Compound	Symmetry	Case	Theory	Remark	Result
quartz (SiO2)	P3_221	native oxygen interstitial, spin state with total moment 0 μB for defect charge 0 and 1 μB for defect charge -1	HISS	this method missed its lab check	transition level above valence band (0/-1) 4.94 eV; transition level below conduction band (0/-1) 4.03 eV
amorphous InGaZnO4 of low density (5.53 g/cm³)	-	metal with a share of the trapped electrons at interstitial H (charge -1; with two electrons trapped on metals)	DFT (r2SCAN)	such values missed their lab check, which had only other elements; a learned potential made the glass; some sites may ionize in a larger cell; some sites aren't minima in HSE06; most sites include a lasting rearrangement of the glass; most sites are probably less stable than at charge +1	size of the quadrupole coupling C_Q of ¹¹⁵In (mean over 38 sites where that is In) 267 MHz; size of the quadrupole coupling C_Q of ¹¹⁵In (lowest of 38 sites where that is In) 110 MHz; size of the quadrupole coupling C_Q of ¹¹⁵In (highest of 38 sites where that is In) 572 MHz; scatter (1σ) of the size of the quadrupole coupling C_Q of ¹¹⁵In (over 38 sites where that is In) 99 MHz; size of the quadrupole coupling C_Q of ¹¹⁵In (mean over the 10 sites where it's bonded to 3 O) 307 MHz; size of the quadrupole coupling C_Q of ¹¹⁵In (mean over the 22 sites where it's bonded to 4 O) 250 MHz
gaseous Au(PF3)⁺	-	singlet, cation of: (trifluorophosphine)gold	ωB97X-D3(BJ)	-	Au-P distance 2.220 Å
α-PbO2-type TiO2 with 4 Al for Ti and 2 O vacancies in 16 formula units	-	minimum-energy configuration among those examined, no residual stress, sp. gr. P-1	r2SCAN+rVV10	not checked against measurements; the α-PbO2-type cell's phonons weren't tested	shortest lattice constant 4.543 Å; middle lattice constant 4.868 Å; longest lattice constant 5.500 Å; volume per formula unit 30.32 Å³; largest displacement from an ideal site 0.49 Å